Calculated properties

| compound | symmetry | system | method | remark | result |
|---|---|---|---|---|---|
| SnCl4 on an initially clean (110) surface of NiAl | - | undissociated, 1.08 molecules/nm² | r2SCAN+rVV10 | this method missed its lab check; partly dissociated, with a bond stretched by over 18%; at best metastable, as a reacted form is lower in r2SCAN+rVV10 | binding energy to the surface (negative if bound) -3.16 eV |
| Ru(0001) (clean surface) | - | reaction [C2H5O]* + RuCp2 → C5H5* + [C2H5O]Ru(C5H5) (RuCp2 = bis(cyclopentadienyl)ruthenium) at a full inhibitor layer of ethanol (bound by EtOH → C2H5O* + ½ H2; 5.7 per nm²), less one molecule per cell,, cell footprint 1.57 nm², gas pressure set to 10 Pa | transition-state theory on r2SCAN+rVV10 | not checked against measurements; a lower path may exist; an inhibitor lifts off the surface, over an unknown barrier; from a constrained structure, not a true saddle; the separated products may be too high; with estimated vibrations | log₁₀ of the net reaction rate per surface site (s⁻¹) at 150 °C, side reactions ignored -13.7; log₁₀ of the net reaction rate per surface site (s⁻¹) at 250 °C, side reactions ignored -11.2; log₁₀ of the net reaction rate per surface site (s⁻¹) at 350 °C, side reactions ignored -9.4 |
| gas-phase DI channel e⁻ + NiHCl → 2e⁻ + NiH⁺ + Cl | - | - | CCSD(T)//ωB97X-D3(BJ) | not checked against measurements | 0 K thermochemical threshold energy 11.97 eV |
| gaseous WF2(OH) | - | name: difluoro(hydroxo)tungsten | PBE0-D3(BJ)//ωB97X-D3(BJ) | a ground state's spin is unsure | doublet-state electronic energy with respect to the quartet state 0.20 eV |
| reaction N2H4* → 2 NH2* on Ir(111) precovered with 1.9 (MeCp) per nm² | - | lateral cell area: 1.61 nm² | optB88-vdW//rev-vdW-DF2 | the same calculation in rev-vdW-DF2 missed its lab check on clean surfaces' barriers | intrinsic activation energy of the surface step, from the adsorbed reactant 0.32 eV; reverse reaction barrier with respect to separately adsorbed products 1.34 eV |
| AlF2/Rh(211) | - | - | r2SCAN+rVV10//rev-vdW-DF2 | the same calculation in rev-vdW-DF2 missed its lab check; the slab's lower magnetic state isn't used | energy of formation from Al(s), HF(g) and H2(g) -4.86 eV |
| fluorinated silicate glass (SiOF) containing 7 at.% F (Si36F8O68 cell) | - | one Ne atom, single-cell bottleneck, center-to-nearest-atom distance 2.44 Å in the pristine glass, closest approach 2.61 Å between Ne and F | r2SCAN on r2SCAN+rVV10 geometries | not checked against measurements; the glass is a bond-switching model; the top is approximate, as no saddle converged | permeation activation energy EP (maximum along the most favorable pathway through the glass, measured from the free gas) 0.06 eV; diffusion barrier (highest point on the lowest-barrier path through the glass, relative to the lowest-energy site) 0.13 eV |
| PbZrO3 | Pbam | Mg on Zr's site, in the growth that favours it most, with chemical potentials relative to the elements of -4.85 eV for Mg and -9.04 eV for Zr | r2SCAN with HSE06 band edges | not checked against measurements | formation energy (charge -2, Fermi level at VBM) 3.47 eV; formation energy for EF in the middle of the band gap -0.39 eV |
| slab model of the monoclinic ZrO2 (011) surface (P21/c, free-standing, 4 cation layers) | - | bare surfaces | PBEsol on r2SCAN+rVV10 geometries | not checked against measurements | E_surf (mean of both faces) 1.4 J/m^2; total energy relative to the bulk m-phase (P21/c) 844.0 meV per cation; absolute vacuum-level difference between the two surfaces 0.00 eV |
| anatase-phase TiO2 in which 1 B and 1 Ta replace Ti atoms in a cell of 8 formula units | - | lowest-energy configuration found, zero stress, space group P1, axes of the ideal anatase cell with a ≤ b | r2SCAN+rVV10 | not checked against measurements; the cell is polar, so this may be a frozen ferroelectric's response; includes local shifts around the defects | formal-charge ionic polarization 21.3 μC/cm² |
| isolated system of one neutral chromium atom and one neutral tellurium atom | - | lowest state found, V(r)/(Z_1Z_2e²/4πε_0r) | scalar-relativistic r2SCAN | not checked against measurements | V(r)/[Z₁Z₂e²/(4πε₀r)] at a separation of 2.2 Å -0.000228 |
| splitting of a free Ni(O)H molecule into neutral NiO and H fragments | - | - | PBE0-D3(BJ)//ωB97X-D3(BJ) | not checked against measurements; a ground state's spin is unsure | bond dissociation energy (BDE) at 0 K 2.10 eV |
| gaseous Pb(OH)⁻ | - | triplet, anion of: hydroxolead | r2SCAN-D4//ωB97X-D3(BJ) | the singlet is spin-contaminated, so the true gap is probably about twice this | singlet–triplet splitting ΔEST (singlet minus triplet, no ZPE) 0.19 eV |
| otherwise H-terminated Si(110) | - | band of the torsion of SiH bonded to Si (mixed with the wag of H bonded to two Si; one mode per cell) at the reacting site after the step Si2H5* → SiH* + SiH4(g) (at two bonded surface atoms (Si-Si2H5 and Si-H)), A_cell = 1.3 nm² | PBEsol | not checked against measurements; the product may have lower forms; less sure, as it couples to atoms that were held | integrated IR absorption intensity per cell, polarised along the surface normal 0.0 km/mol |
| amorphous indium gallium zinc oxide with an atomic ratio of In:Ga:Zn = 1:3:2 | - | O atom (bonded to 1 Ga and 2 Zn; 2.77 Å from the defect) at an O vacancy holding two H (charge 0; as two H on metals; the missing O was bonded to 2 Ga and 1 Zn; nearest metals Ga at 1.9 Å, Ga at 2.0 Å, Zn at 2.2 Å, Ga at 3.1 Å and Ga at 3.2 Å) | r2SCAN | not checked against measurements; a learned potential made the glass; with the core hole its sign may differ | O 1s binding energy shift in the initial-state approximation, relative to the O mean in the pristine film -0.38 eV; initial-state oxygen 1s core-electron binding energy minus that of the same atom without the defect -0.15 eV |
| CH3C(CH)CH2* dissociation to CH3C(CH)CH* + H* over ε-TaN(10-11) with N termination | - | - | r2SCAN+rVV10//rev-vdW-DF2 | the same calculation in rev-vdW-DF2 missed its lab check | intrinsic activation energy of the surface step, from the adsorbed reactant 0.68 eV |
| TiSi2 | Fddd | Mn on Ti's site, with a the shortest axis and c the longest | RPBE + defect scattering theory | not checked against measurements; it's magnetic in only some functionals | Δρ0,avg/c in the dilute limit 16.8 μΩ cm per at.% |
| reaction IrH2Cl(g) + e⁻ → IrHCl(g) + H⁻(g) | - | - | ωB97M-V//ωB97X-D3(BJ) | not checked against measurements | 0 K thermochemical threshold energy 2.27 eV |
| Y2Ru3Ge5 | Ibam | structure optimized with r2SCAN, axes chosen so that b > a > c | PBEsol | - | ballistic conductance per unit area across the (111) plane 0.108 ×10¹⁵ S/m² |
| α-cristobalite SiO2(101) with 4.9 Cl per nm² | - | etch step (*O)3SiCl + HF(g) + HF(g) → (*O)3SiF + HCl(g) + HF(g) (HF replacing Cl, with a second HF as the proton's relay), 1.63 nm² cell | rev-vdW-DF2//r2SCAN+rVV10 | not checked against measurements | simultaneous adsorption energy of both reactant molecules (below zero when bound) -0.54 eV; ΔE_rxn with reactants and products at infinite separation -0.47 eV; reaction energy from separated reactants to adsorbed products -0.94 eV; energy change on desorption of both gaseous product molecules 0.46 eV |
| ZnInGaO4 | R3m | Re on In's site | DD-RSH-CAM | - | zero-phonon line energy E_ZPL for capture of a hole by the defect with charge +1 2.27 eV; reorganisation energy λ for hole capture by a centre of charge +1 1.03 eV; avg. phonon energy (h⁺ capture at q = +1) 70 meV; lower limit of the Huang-Rhys parameter for hole capture at q = +1 14.7; classical hole capture barrier (q = +1) 0.37 eV; emission peak energy for radiative hole capture in charge state +1 1.24 eV |
| D023 Al3Zr | I4/mmm | cell and coordinates from the r²SCAN meta-GGA | r2SCAN | - | ρ₀λ product along a (constant mean free path approximation) 16.2 ×10⁻¹⁶ Ω m²; resistivity–mean free path product for transport along c, constant-λ approximation 30.4 ×10⁻¹⁶ Ω m²; ρ·λ (constant-MFP model, with ρ taken as 3/Tr σ) 19.2 ×10⁻¹⁶ Ω m² |
| an O vacancy in amorphous In-Ga-Zn oxide (In:Ga:Zn = 2:1:3) | - | mean over sites | HSE06 + transition-state theory with r2SCAN prefactors | a learned potential made the glass; not checked against measurements | log10(rate/s⁻¹) at T = 100 °C, vacancy migration by the lowest-barrier single hop, charge +2 5.6; log10(rate/s⁻¹) at T = 250 °C, vacancy migration by the lowest-barrier single hop, charge +2 7.7; log10(rate/s⁻¹) at T = 400 °C, vacancy migration by the lowest-barrier single hop, charge +2 8.8 |
| isolated system of one neutral copper atom and one neutral osmium atom | - | lowest potential curve found, separated-atom asymptote set to zero | scalar-relativistic CCSD(T) | not checked against measurements | interatomic potential at 0.9 Å 253.1 eV |